Calculated properties

According to PBEsol, Co3 Ni1 Si8 (Cmmm) ((001) in-plane biaxial strain of -4.5%) has a density of states within about 0.4 eV of the Fermi level of 0.254 states/eV per atom and a mean in-plane stress, positive in tension of -19.13 GPa.